{"compound": "Ag5 Sr2 Zn4", "space_group": "Fmmm, #69", "method": "DFT (r2SCAN)", "volume-normalized absorption cross section of a small nanosphere in water (400–700 nm) [μm²/μm³]": 30, "volume-normalized absorption cross section of a small nanosphere in water (700–1350 nm) [μm²/μm³]": 3.3}
{"compound": "CaYCuGa", "space_group": "F-43m", "method": "DFT (r2SCAN)", "volume-normalized absorption cross section of a small nanosphere in water (400–700 nm) [μm²/μm³]": 16, "volume-normalized absorption cross section of a small nanosphere in water (700–1350 nm) [μm²/μm³]": 10}
{"compound": "Ca1 Cu2 P4", "space_group": "Fddd, #70", "method": "DFT (r2SCAN)", "volume-normalized absorption cross section of a small nanosphere in water (400–700 nm) [μm²/μm³]": 7.3, "volume-normalized absorption cross section of a small nanosphere in water (700–1350 nm) [μm²/μm³]": 2.7}
{"compound": "Al2 Au3 Pd4", "space_group": "C2/m, #12", "method": "DFT (r2SCAN)", "volume-normalized absorption cross section of a small nanosphere in water (400–700 nm) [μm²/μm³]": 24, "volume-normalized absorption cross section of a small nanosphere in water (700–1350 nm) [μm²/μm³]": 4.8}
{"compound": "Ga6 Hf1 Ta1", "space_group": "P4/mmm, #123", "method": "DFT (r2SCAN)", "volume-normalized absorption cross section of a small nanosphere in water (400–700 nm) [μm²/μm³]": 5.9, "volume-normalized absorption cross section of a small nanosphere in water (700–1350 nm) [μm²/μm³]": 3.3}
{"compound": "LaNiZn", "space_group": "C2/m", "method": "DFT (r2SCAN)", "volume-normalized absorption cross section of a small nanosphere in water (400–700 nm) [μm²/μm³]": 17, "volume-normalized absorption cross section of a small nanosphere in water (700–1350 nm) [μm²/μm³]": 4.9}
{"compound": "O1 Se2 Sn1 Y1", "space_group": "P4/nmm, #129", "method": "r²SCAN+rVV10", "volume-normalized absorption cross section of a small nanosphere in water (400–700 nm) [μm²/μm³]": 8.0, "volume-normalized absorption cross section of a small nanosphere in water (700–1350 nm) [μm²/μm³]": 18}
{"compound": "Au1 S1 Y2", "space_group": "Cmcm, #63", "method": "DFT (r2SCAN)", "volume-normalized absorption cross section of a small nanosphere in water (400–700 nm) [μm²/μm³]": 35, "volume-normalized absorption cross section of a small nanosphere in water (700–1350 nm) [μm²/μm³]": 7.6}
{"compound": "Al3 Mg2 Si2", "space_group": "C2/m, #12", "method": "DFT (r2SCAN)", "volume-normalized absorption cross section of a small nanosphere in water (400–700 nm) [μm²/μm³]": 8.3, "volume-normalized absorption cross section of a small nanosphere in water (700–1350 nm) [μm²/μm³]": 2.6}
{"compound": "Mn2 Se1 Te2", "space_group": "R-3m, #166", "method": "r²SCAN+rVV10", "volume-normalized absorption cross section of a small nanosphere in water (400–700 nm) [μm²/μm³]": 22, "volume-normalized absorption cross section of a small nanosphere in water (700–1350 nm) [μm²/μm³]": 8.6}
{"compound": "Ag7 Ca3 Zn4", "space_group": "C2/m, #12", "method": "DFT (r2SCAN)", "volume-normalized absorption cross section of a small nanosphere in water (400–700 nm) [μm²/μm³]": 22, "volume-normalized absorption cross section of a small nanosphere in water (700–1350 nm) [μm²/μm³]": 2.8}
{"compound": "ordered Rb0.5Na0.5Hg2", "space_group": "P6/mmm, #191", "method": "DFT (r2SCAN)", "volume-normalized absorption cross section of a small nanosphere in water (400–700 nm) [μm²/μm³]": 19, "volume-normalized absorption cross section of a small nanosphere in water (700–1350 nm) [μm²/μm³]": 10}
{"compound": "As1 Ga1 Pd6 Sr2", "space_group": "R-3m, #166", "method": "DFT (r2SCAN)", "volume-normalized absorption cross section of a small nanosphere in water (400–700 nm) [μm²/μm³]": 20, "volume-normalized absorption cross section of a small nanosphere in water (700–1350 nm) [μm²/μm³]": 5.6}
{"compound": "C1 Mg1 Ni2 Rh1", "space_group": "P4/mmm, #123", "method": "DFT (r2SCAN)", "volume-normalized absorption cross section of a small nanosphere in water (400–700 nm) [μm²/μm³]": 21, "volume-normalized absorption cross section of a small nanosphere in water (700–1350 nm) [μm²/μm³]": 5.5}
{"compound": "Cu1 Ir2 Zn3", "space_group": "Cmmm, #65", "method": "DFT (r2SCAN)", "volume-normalized absorption cross section of a small nanosphere in water (400–700 nm) [μm²/μm³]": 17, "volume-normalized absorption cross section of a small nanosphere in water (700–1350 nm) [μm²/μm³]": 4.8}
{"compound": "Ca1 Cu1 Mg1", "space_group": "Cmcm, #63", "method": "DFT (r2SCAN)", "volume-normalized absorption cross section of a small nanosphere in water (400–700 nm) [μm²/μm³]": 30, "volume-normalized absorption cross section of a small nanosphere in water (700–1350 nm) [μm²/μm³]": 3.7}